Calculated properties

Pt4GaSn [P4/mmm], neutral Pt-on-Sn antisite, 24-atom cell by DFT-r2SCAN -> mean outward displacement of first-shell atoms from the defect site -0.026 Å, maximum host-atom displacement Δr_max 0.028 Å
tetragonal ordered TiCoNiGa0.5Al0.5 [P-4m2, No. 115], neutral aluminum vacancy (V_Al), 32-atom cell by DFT-r2SCAN -> mean outward displacement of first-shell atoms from the defect site -0.014 Å, maximum host-atom displacement Δr_max 0.037 Å